Computed values

WC-type TaN by r2SCAN → ρ<sub>calc</sub> 15.03 g cm⁻³, formation energy with respect to competing phases 22 meV atom⁻¹, E<sub>coh</sub> 7.71 eV atom⁻¹, D(E<sub>F</sub>) 0.03 per eV per atom [experimental value: TaN (hexagonal, P-62m): cohesive energy = 7.8 eV per atom (atomization enthalpy at 298 K, thermochemical cycle); TaN (ε, hexagonal, P-62m): density = 13800 kg/m³]
Ni8Ir2Zn8PbTe2 (space group I4/mmm) by r2SCAN → ρ<sub>calc</sub> 9.93 g cm⁻³, formation energy with respect to competing phases 98 meV atom⁻¹, E<sub>coh</sub> 3.54 eV atom⁻¹, D(E<sub>F</sub>) 0.52 per eV per atom
Rh<sub>2</sub>IrS<sub>4</sub> (space group C2/m) by r²SCAN+rVV10 → ρ<sub>calc</sub> 7.86 g cm⁻³, formation energy with respect to competing phases -9 meV atom⁻¹, E<sub>coh</sub> 5.10 eV atom⁻¹, D(E<sub>F</sub>) 0.18 per eV per atom
In<sub>5</sub>Ta<sub>8</sub>N<sub>10</sub> (space group P4/n) by r2SCAN → ρ<sub>calc</sub> 10.54 g cm⁻³, formation energy with respect to competing phases 217 meV atom⁻¹, E<sub>coh</sub> 6.19 eV atom⁻¹, D(E<sub>F</sub>) 0.31 per eV per atom
RbSr3Cu11AuO16 (space group Imm2) by r²SCANh → ρ<sub>calc</sub> 5.55 g cm⁻³, formation energy with respect to competing phases 53 meV atom⁻¹
Zr6Pb3C4 (space group R3m) by r2SCAN → ρ<sub>calc</sub> 8.47 g cm⁻³, formation energy with respect to competing phases 50 meV atom⁻¹, E<sub>coh</sub> 6.40 eV atom⁻¹, D(E<sub>F</sub>) 0.32 per eV per atom
Ta2Al2GeSi (space group Amm2) by r2SCAN → ρ<sub>calc</sub> 9.10 g cm⁻³, formation energy with respect to competing phases 147 meV atom⁻¹, E<sub>coh</sub> 5.54 eV atom⁻¹, D(E<sub>F</sub>) 0.22 per eV per atom
Al<sub>2</sub>GeO<sub>5</sub> (space group C2/c) by r2SCAN → ρ<sub>calc</sub> 4.76 g cm⁻³, formation energy with respect to competing phases 29 meV atom⁻¹, E<sub>coh</sub> 5.89 eV atom⁻¹
Mg<sub>3</sub>HgB<sub>6</sub>O<sub>13</sub> (space group Cmc2<sub>1</sub>) by r2SCAN → ρ<sub>calc</sub> 4.19 g cm⁻³, formation energy with respect to competing phases 24 meV atom⁻¹, E<sub>coh</sub> 6.00 eV atom⁻¹
Ba<sub>2</sub>PaSb<sub>3</sub> (space group C2/m) by r²SCAN+rVV10 → ρ<sub>calc</sub> 6.37 g cm⁻³, formation energy with respect to competing phases -16 meV atom⁻¹, E<sub>coh</sub> 4.35 eV atom⁻¹
MgO (space group P6<sub>3</sub>/mmc) by r2SCAN → ρ<sub>calc</sub> 3.57 g cm⁻³, formation energy with respect to competing phases 81 meV atom⁻¹, E<sub>coh</sub> 5.17 eV atom⁻¹ [experimental value: MgO (Fm-3m): cohesive energy = 1000 kJ/mol, or 5.182 eV per atom (not a direct heat of vaporisation); MgO (periclase, Fm-3m): density = 3.6 g/cm³ (specific gravity)]
MgHf<sub>6</sub>N<sub>3</sub>S<sub>6</sub> (space group P-31m) by r2SCAN → ρ<sub>calc</sub> 8.22 g cm⁻³, formation energy with respect to competing phases 61 meV atom⁻¹, E<sub>coh</sub> 6.28 eV atom⁻¹, D(E<sub>F</sub>) 0.17 per eV per atom
ZnBeS2 (space group Cm) by r2SCAN → ρ<sub>calc</sub> 3.41 g cm⁻³, E<sub>coh</sub> 3.87 eV atom⁻¹
Bi<sub>16</sub>NiPtTi<sub>14</sub>O<sub>56</sub> (space group C2) by r2SCAN → ρ<sub>calc</sub> 7.54 g cm⁻³, formation energy with respect to competing phases 28 meV atom⁻¹, E<sub>coh</sub> 5.32 eV atom⁻¹
Bi2OS2 (space group P4/nmm) by r²SCAN+D4 → ρ<sub>calc</sub> 7.60 g cm⁻³, formation energy with respect to competing phases -7 meV atom⁻¹
BeTiN<sub>2</sub> (space group P3m1) by r2SCAN → ρ<sub>calc</sub> 3.99 g cm⁻³, E<sub>coh</sub> 5.94 eV atom⁻¹
V7S8 (space group C2/m) by r2SCAN → ρ<sub>calc</sub> 4.18 g cm⁻³, formation energy with respect to competing phases 11 meV atom⁻¹, E<sub>coh</sub> 5.06 eV atom⁻¹ [experimental value: V7S8 (eliopoulosite, P3221): density = 4.545 g/cm³ (single crystal, natural, about 6% Ni, Fe, Co, Mo for V, X-ray density)]
RbCoSe2 (space group C2/c) by r²SCAN+rVV10 → ρ<sub>calc</sub> 4.47 g cm⁻³, formation energy with respect to competing phases 33 meV atom⁻¹, E<sub>coh</sub> 3.53 eV atom⁻¹
In<sub>4</sub>SnBi<sub>4</sub> (space group I4/m) by r²SCAN+rVV10 → ρ<sub>calc</sub> 9.09 g cm⁻³, formation energy with respect to competing phases 131 meV atom⁻¹, E<sub>coh</sub> 2.60 eV atom⁻¹, D(E<sub>F</sub>) 0.56 per eV per atom
Na<sub>4</sub>CuSc<sub>2</sub>In<sub>3</sub>ZrS<sub>12</sub> (space group C2/m) by r²SCAN+rVV10 → ρ<sub>calc</sub> 3.76 g cm⁻³, formation energy with respect to competing phases 27 meV atom⁻¹, E<sub>coh</sub> 4.37 eV atom⁻¹
Hf<sub>5</sub>N<sub>4</sub>Te<sub>3</sub> (space group P-6m2) by r2SCAN → ρ<sub>calc</sub> 10.51 g cm⁻³, E<sub>coh</sub> 6.30 eV atom⁻¹, D(E<sub>F</sub>) 0.127 per eV per atom
Sr<sub>16</sub>Ca<sub>7</sub>AlW<sub>7</sub>SbO<sub>48</sub> (space group P1) by r²SCANh → ρ<sub>calc</sub> 5.97 g cm⁻³, formation energy with respect to competing phases 15 meV atom⁻¹
Ac<sub>9</sub>Sb<sub>4</sub>As<sub>2</sub>N<sub>3</sub> (space group Pnma) by r²SCAN+rVV10 → ρ<sub>calc</sub> 7.73 g cm⁻³, formation energy with respect to competing phases 57 meV atom⁻¹, E<sub>coh</sub> 5.18 eV atom⁻¹
MgV<sub>3</sub>O<sub>4</sub> (space group I4/mmm) by r²SCAN+U → ρ<sub>calc</sub> 5.04 g cm⁻³, formation energy with respect to competing phases 18 meV atom⁻¹
Ba<sub>2</sub>MoO<sub>5</sub> (space group Pna2<sub>1</sub>) by r2SCAN → ρ<sub>calc</sub> 6.04 g cm⁻³, formation energy with respect to competing phases -35 meV atom⁻¹, E<sub>coh</sub> 5.81 eV atom⁻¹
SbTe<sub>2</sub> (space group C2/m) by r²SCAN+D4 → ρ<sub>calc</sub> 6.19 g cm⁻³, formation energy with respect to competing phases 51 meV atom⁻¹, D(E<sub>F</sub>) 0.12 per eV per atom
CsTa3Te3 (space group P63/m) by r²SCAN+rVV10 → ρ<sub>calc</sub> 8.15 g cm⁻³, formation energy with respect to competing phases 81 meV atom⁻¹, E<sub>coh</sub> 5.26 eV atom⁻¹, D(E<sub>F</sub>) 0.16 per eV per atom
KBaZrTaO<sub>6</sub> (space group P4/nmm) by r2SCAN → ρ<sub>calc</sub> 6.53 g cm⁻³, formation energy with respect to competing phases -22 meV atom⁻¹, E<sub>coh</sub> 6.64 eV atom⁻¹
CuMnP<sub>2</sub>S<sub>6</sub> (space group C2) by r²SCAN+rVV10 → ρ<sub>calc</sub> 3.14 g cm⁻³, formation energy with respect to competing phases 25 meV atom⁻¹, E<sub>coh</sub> 3.78 eV atom⁻¹
LuBi<sub>2</sub>O<sub>4</sub>Cl (space group P4/mmm) by r²SCAN+U → ρ<sub>calc</sub> 8.76 g cm⁻³, formation energy with respect to competing phases -56 meV atom⁻¹
VSi<sub>2</sub> (space group Cmcm) by r2SCAN → ρ<sub>calc</sub> 4.63 g cm⁻³, formation energy with respect to competing phases 185 meV atom⁻¹, E<sub>coh</sub> 4.95 eV atom⁻¹, D(E<sub>F</sub>) 0.22 per eV per atom [experimental value: VSi2 (C40, P6222): density = 4.71 g/cm³ (calculated from X-ray cell)]
Rb14Si4Te3F24 (space group R3) by r2SCAN → ρ<sub>calc</sub> 3.36 g cm⁻³, formation energy with respect to competing phases 0 meV atom⁻¹, E<sub>coh</sub> 4.25 eV atom⁻¹